First-principles data

formula & system & functional & remark & result \\
\hline
near-interface Ge_Ga plus H in an a-Al2O3/a-InGa3Zn2O8 stack & 2.1 Å into the amorphous InGa3Zn2O8 from interface 1 & HSE & one site in one model; this method missed its lab check & isotropic HFCC (73Ge) of the atom with the largest spin population, charge state +1 -564.7 MHz \\
Si vacancy near the interface of coherently strained Si0.5Ge0.5 on a Si(001) substrate & 0.7 Å into the Si from interface 1, at a site bonded to 1 Ge + 3 Si & HSE & one site in one model; the defect moves or rebonds away from this site; this method missed its lab check & isotropic HFCC (73Ge) of the atom with the largest spin population, charge state -1 -189.2 MHz \\